Formula & Space group & Case & Theory & Theoretical band gap [eV] & experiment \\
\hline
Ge5C3 & P3m1 & 12 GPa & revTPSS & 0.0 & - \\
Ti2SiGe & P2/m & +1.5% biaxial strain in the (001) plane & GGA-PBEsol & 0.0 & - \\
cubic CdSe & F-43m & - & LAK & 1.2 & band gap 1.7 eV (sphalerite, 300 K, direct) \\
intermetallic Co3PtPdNi & Pmm2 & - & GGA-PBE & 0.0 & - \\
LaCrO3 (lanthanum chromium oxide) & Pm-3m & at the lattice parameters of LaVO3 & GGA-PBEsol & 0.0 & unstrained LaCrO3 (Pnma): band gap 3.21 eV (powder) \\
Ga2AlSbN2As2 & P3m1 & - & r2SCAN+rVV10 & 0.0 & - \\
CdIn4As4S & R3m & +0.5% biaxial strain parallel to (10-10) & LDA & 0.0 & - \\
AlB5N6 & P-6m2 & 2 GPa & HSE06@PBE & 5.1 & - \\